First-principles data

According to transition-state theory on rev-vdW-DF2//r2SCAN+rVV10, Mo(CO)6 adsorbed on a full inhibitor layer of 2,2,6,6-tetramethyl-3,5-heptanedione (enol) (bound by Hthd → C11H19O2* + ½ H2; 1.7 per nm²) on clean TiN(100) (1.78 nm² cell, gas at 10 Pa) (remark: not checked against measurements; its electronic state is in doubt; with estimated vibrations) has a log₁₀ of the equilibrium fractional surface coverage of the undissociated molecule at 250 °C, reactions excluded of -9.5.

At the r2SCAN+rVV10 level, the reaction N-H* + Ru(EtCp)2 → N-Ru(EtCp)* + EtCpH (Ru(EtCp)2 = bis(ethylcyclopentadienyl)ruthenium) on θ-TaN(0001) (full NH layer at the lattice positions of the next N) (0.89 nm² cell) shows a length of the Ru-N bond created by the reaction, measured in the product of 1.82 Å.

According to r2SCAN+rVV10, (cyclopentadienyl)tris(dimethylamido)hafnium adsorbed on clean a-HfO2 surface (1.19 nm² cell) (remark: crowded by its periodic images; one patch of a glass that a learned potential made) has a Δμz of the cell on adsorption, with z along the outward normal and positive meaning positive end outward of 0.51 e Å, a zero-point energy correction to the adsorption energy of 0.21 eV and a harmonic entropy change of adsorption, ΔS_ads(250 °C, 1 bar) of -305 J/(mol K).

At the transition-state theory on rev-vdW-DF2//r2SCAN+rVV10 level, the reaction HfCp2Cl2 → C10H9Cl2Hf* + H* (by C-H scission; HfCp2Cl2 = dichlorobis(cyclopentadienyl)hafnium) at a full inhibitor layer of aniline (bound by aniline → C6H6N* + ½ H2; 2.7 per nm²) on W (110), bare (1.48 nm² cell, gas at 10 Pa) (remark: not checked against measurements; assumes that the H is carried off; with estimated vibrations) shows a log10 of the site-normalized net reaction rate in s⁻¹ at 150 °C, with competing channels neglected of -12.0, a log10 of the site-normalized net reaction rate in s⁻¹ at 250 °C, with competing channels neglected of -10.1 and a log10 of the site-normalized net reaction rate in s⁻¹ at 350 °C, with competing channels neglected of -8.7.

According to transition-state theory on r2SCAN+rVV10, the reaction Si-H* + MoCl5 → Si-Cl* + MoHCl4 on Si(110) at 1 ML H coverage (one H on every top-layer Si) (1.25 nm² cell, gas at 10 Pa) (remark: this method missed its lab check on sticking probabilities) has a log10 of the site-normalized net reaction rate in s⁻¹ at 150 °C, with competing channels neglected of -6.6, a log10 of the site-normalized net reaction rate in s⁻¹ at 250 °C, with competing channels neglected of -5.5, a log10 of the site-normalized net reaction rate in s⁻¹ at 350 °C, with competing channels neglected of -4.7 and a log10 of the site-normalized net reaction rate in s⁻¹ at 450 °C, with competing channels neglected of -4.0.

According to ωB97M-V//r2SCAN+rVV10, (benzene)(1,3-cyclohexadiene)ruthenium adsorbed on β-Si3N4(0001) with 6.0 × 10¹⁴ cm⁻² OH and 6.0 × 10¹⁴ cm⁻² NH (1.50 nm² cell) (remark: not checked against measurements; the slab has a lower form) has an energy change on adsorption of the intact molecule (negative if bound) of -0.87 eV.

According to transition-state theory on HSE06-D3(BJ)//r2SCAN+rVV10, the reaction Ru(EtCp)2 → C14H17Ru* + H* (by C-H scission, and then H2O leaves to the gas; Ru(EtCp)2 = bis(ethylcyclopentadienyl)ruthenium) at a full inhibitor layer of 3-hexyne (bound by hexyne + H* → C6H11*; 2.8 per nm²) on wurtzite-structure (B4) CoO(0001) with 5.7 bridging OH per nm², standing in for the native oxide of cobalt (1.40 nm² cell, gas at 10 Pa) (remark: not checked against measurements; from a constrained structure, not a true saddle; the highest top is that of the by-product's leaving; the true top may be higher; with estimated vibrations) has a log10 of the site-normalized net reaction rate in s⁻¹ at 150 °C, with competing channels neglected of -28.0, a log10 of the site-normalized net reaction rate in s⁻¹ at 250 °C, with competing channels neglected of -22.9 and a log10 of the site-normalized net reaction rate in s⁻¹ at 350 °C, with competing channels neglected of -19.4.

At the transition-state theory on rev-vdW-DF2//r2SCAN+rVV10 level, the reaction MoO2Cl2 → MoO2Cl* + Cl* at a full inhibitor layer of aniline (bound by aniline → C6H6N* + ½ H2; 3.3 per nm²), less one molecule per cell, on Ru (10-10), bare (0.92 nm² cell, gas at 10 Pa) (remark: not checked against measurements; from a constrained structure, not a true saddle; its electronic state is in doubt; r2SCAN+rVV10's magnetism here may be an artefact; the product can fall back, so it assumes a further step that takes 1 s; with estimated vibrations) shows a log10 of the site-normalized net reaction rate in s⁻¹ at 250 °C, with competing channels neglected of -4.3, a log10 of the site-normalized net reaction rate in s⁻¹ at 400 °C, with competing channels neglected of -3.3 and a log10 of the site-normalized net reaction rate in s⁻¹ at 550 °C, with competing channels neglected of -3.8.

According to r2SCAN+rVV10, the reaction Ru(dmbd)(CO)3 → RuC9H10O3* (in which the surface's O-H bond parts; Ru(dmbd)(CO)3 = tricarbonyl(2,3-dimethylbutadiene)ruthenium) on (0001) facet of wurtzite-type ZnO bearing 5.6 bridging hydroxyl (OH) groups per square nanometer (1.08 nm² cell) (remark: not checked against measurements; the polar slab has an unscreened field) has a ΔEr for forming the adsorbed products from the non-interacting reactants, with the surface annealed of -1.42 eV.

According to transition-state theory on optB88-vdW//r2SCAN+rVV10, the reaction HfCp(OMe)3 → C8H13HfO3* + H* (by C-H scission; HfCp(OMe)3 = (cyclopentadienyl)trimethoxohafnium) on clean (001) surface of C54-TiSi2 (1.57 nm² cell, gas at 10 Pa) (remark: r2SCAN+rVV10 missed its lab check on sticking probabilities; other bonds change too; the slab has a lower form) has an Arrhenius Ea of the reaction from the adsorbed state at 250 °C of 0.82 eV, a log10 k_fwd (k_fwd in s⁻¹, adsorbed reactant) at 250 °C of 5.3, a log kb (base 10, backward reaction, s⁻¹) at 250 °C of 7.3 and a log10 γ (γ = reaction probability per collision) at 250 °C of 0.0.

At the transition-state theory on ωB97M-V//r2SCAN+rVV10 level, bis(acetylacetonato)dioxomolybdenum adsorbed on a full inhibitor layer of (dimethylamino)trimethylsilane (bound by SiMe3(NMe2) + H* → SiC3H9* + C2H7N; 2.7 per nm²), less one molecule per cell, on amorphous Al2O3 with 7.2 OH per nm² (1.11 nm² cell) (remark: not checked against measurements; crowded by its periodic images; one patch of a glass that a learned potential made; the slab has a lower form; with estimated vibrations) shows a kB T² d ln k_des/dT for molecular desorption at 250 °C of 1.57 eV, a log10[k_des,mol (s⁻¹)] at 150 °C of 2.1, a log10[k_des,mol (s⁻¹)] at 250 °C of 5.6 and a log10[k_des,mol (s⁻¹)] at 350 °C of 8.1.

At the transition-state theory on optB88-vdW//r2SCAN+rVV10 level, MoF6 adsorbed on a full inhibitor layer of (dimethylamino)trimethylsilane (bound by SiMe3(NMe2) → SiC5H14N* + ½ H2; 2.0 per nm²), less one molecule per cell, on Mo (110), bare (1.54 nm² cell, gas at 10 Pa) (remark: not checked against measurements; with estimated vibrations) shows a log₁₀ of the equilibrium fractional surface coverage of the undissociated molecule at 400 °C, reactions excluded of 0.0.

At the r2SCAN+rVV10 level, the reaction Si-H* + Hf(MeCp)2Me(OMe) → Si-Hf(MeCp)2(OMe)* + CH4 (Hf(MeCp)2Me(OMe) = methoxo(methyl)bis(methylcyclopentadienyl)hafnium) on α-cristobalite SiO2(101) slab with 4.9 Si-H terminations per nm² of surface (1.63 nm² cell) (remark: this method missed its lab check on barriers) shows a barrier height measured from the adsorbed state of 1.74 eV and a saddle-point energy relative to the isolated reactants of 1.14 eV.

At the transition-state theory on optB88-vdW//r2SCAN+rVV10 level, the reaction Ru(acac)2* + H2 → RuH(acac)* + Hacac on amorphous TiO2 with 4.1 OH per nm², carrying the product of O-H* + Ru(acac)3 → O-Ru(acac)2* + Hacac (1.46 nm² cell, gas at 10 Pa) (remark: not checked against measurements; one patch of a glass that a learned potential made; the precursor's own reaction is doubtful; the saddle covers only part of the step) shows a log10 of the site-normalized net reaction rate in s⁻¹ at 150 °C, with competing channels neglected of -13.9, a log10 of the site-normalized net reaction rate in s⁻¹ at 250 °C, with competing channels neglected of -10.6, a log10 of the site-normalized net reaction rate in s⁻¹ at 350 °C, with competing channels neglected of -8.3 and a log10 of the site-normalized net reaction rate in s⁻¹ at 450 °C, with competing channels neglected of -6.7.

According to rev-vdW-DF2//r2SCAN+rVV10, the reaction C2H5O* + H2O → EtOH + OH* at a full inhibitor layer of ethanol (bound by EtOH + OH* → C2H5O* + H2O; 5.6 per nm²) on native copper oxide modeled as Cu2O(100) with 5.6 bridging OH nm⁻² (1.43 nm² cell) (remark: r2SCAN+rVV10 missed its lab check on layers' densities and losses; the gaseous product is hardly bound there) has a reaction energy to the adsorbed products, relative to the separated reactants of 0.38 eV.

At the RPBE//r2SCAN+rVV10 level, tricarbonyl(2,3-dimethylbutadiene)ruthenium adsorbed on clean (010) surface of orthorhombic NiSi (Pnma, b < a and b < c) (1.13 nm² cell) (remark: not checked against measurements; a lower, reacted state exists; includes a rearrangement of the surface; the slab has a lower form) shows an energy change on adsorption of the intact molecule (negative if bound) of 0.80 eV.

According to optB88-vdW//r2SCAN+rVV10, a full inhibitor layer of diethyl disulfide (bound by Et2S2 → 2 C2H5S*) on Cu (111), bare (1.48 nm² cell, 2.7 molecules per nm²) (remark: r2SCAN+rVV10 missed its lab check on layers' densities and losses) has an average energy change of the reaction per molecule of -2.40 eV.

According to r2SCAN+rVV10, the reaction Ge-H* + SiCl4 → Ge-SiCl3* + HCl on H-capped germanium (100)-(2×1) surface, one H on each atom of the dimers (1.28 nm² cell) (remark: this method missed its lab check on barriers) has a barrier height measured from the adsorbed state of 1.80 eV and a saddle-point energy relative to the isolated reactants of 1.47 eV.

At the transition-state theory on r2SCAN+rVV10 level, the reaction Ru(tmm)(CO)3 → Ru(tmm)(CO)2* + CO* (Ru(tmm)(CO)3 = tricarbonyl(trimethylenemethane)ruthenium) at a full inhibitor layer of butylphosphonic acid (bound by BuPO3H2 → PC4H10O3* + ½ H2; 4.8 per nm²) on Pt (111), bare (1.67 nm² cell, gas at 10 Pa) (remark: not checked against measurements; from a constrained structure, not a true saddle; the final products' energy is unknown; the inhibitors move aside, over an unknown barrier; with estimated vibrations) shows a log10 of the site-normalized net reaction rate in s⁻¹ at 150 °C, with competing channels neglected of -30.7, a log10 of the site-normalized net reaction rate in s⁻¹ at 250 °C, with competing channels neglected of -25.2 and a log10 of the site-normalized net reaction rate in s⁻¹ at 350 °C, with competing channels neglected of -21.5.

According to transition-state theory on optB88-vdW//r2SCAN+rVV10, the reaction O-[C3H9Si]* + Hf(NMe2)4 → O-Hf(NMe2)3* + [C3H9Si]NMe2 (Hf(NMe2)4 = tetrakis(dimethylamido)hafnium) at a full inhibitor layer of (dimethylamino)trimethylsilane (bound by SiMe3(NMe2) + H* → SiC3H9* + C2H7N; 2.5 per nm²), less one molecule per cell, on amorphous Si2N2O with 1.7 NH2, 3.4 OH and 3.4 NH per nm² (1.18 nm² cell, gas at 10 Pa) (remark: not checked against measurements; from a constrained structure, not a true saddle; its edge-sharing tetrahedra may be unusually reactive; one patch of a glass that a learned potential made; the slab has a lower form; with estimated vibrations) has a log10 of the site-normalized net reaction rate in s⁻¹ at 150 °C, with competing channels neglected of -25.1, a log10 of the site-normalized net reaction rate in s⁻¹ at 250 °C, with competing channels neglected of -21.6 and a log10 of the site-normalized net reaction rate in s⁻¹ at 350 °C, with competing channels neglected of -19.2.

According to transition-state theory on optB88-vdW//r2SCAN+rVV10, the reaction Mo(PhEt)* + H2 → MoH(PhEt)* + H* (with that H on an atom that held the fragment) on amorphous WO3 with 4.1 OH per nm² (a model of tungsten's native oxide), carrying the product of Mo(PhEt)2 → Mo(PhEt)* + PhEt (1.46 nm² cell, gas at 10 Pa) (remark: not checked against measurements; a higher saddle may lie on the way; a lower path may exist; a spin crossing wasn't calculated; one patch of a glass that a learned potential made; the path runs on past a lower product; the precursor's own reaction is doubtful; the product can fall back, so it assumes a further step that takes 1 s; with estimated vibrations) has a log10 of the site-normalized net reaction rate in s⁻¹ at 150 °C, with competing channels neglected of -12.0, a log10 of the site-normalized net reaction rate in s⁻¹ at 250 °C, with competing channels neglected of -11.6, a log10 of the site-normalized net reaction rate in s⁻¹ at 350 °C, with competing channels neglected of -11.3 and a log10 of the site-normalized net reaction rate in s⁻¹ at 450 °C, with competing channels neglected of -11.1.

At the r2SCAN+rVV10 level, the reaction C5H14NSi* → CH3* + C4H11NSi* at a full inhibitor layer of (dimethylamino)trimethylsilane (bound by SiMe3(NMe2) → SiC5H14N* + ½ H2; 2.0 per nm²) on Co (0001), bare (1.47 nm² cell) shows a Bader charge of the reacting Si atom at the transition state of 2.67 e, a Bader charge of the reacting C atom at the transition state of -0.68 e and a Bader charge of the reacting N atom at the transition state of -1.42 e.

At the HSE06-D3(BJ)//r2SCAN+rVV10 level, the reaction Ge-H* + Hf(NMe2)4 → Ge-Hf(NMe2)3* + HNMe2 (Hf(NMe2)4 = tetrakis(dimethylamido)hafnium) on Si0.5Ge0.5(100), with OH on each dimer's Si and H on its Ge, on alternate sides of the row (1.22 nm² cell) (remark: r2SCAN+rVV10 missed its lab check on barriers; one random arrangement of the alloy) shows a barrier height measured from the adsorbed state of 0.61 eV and a saddle-point energy relative to the isolated reactants of -0.54 eV.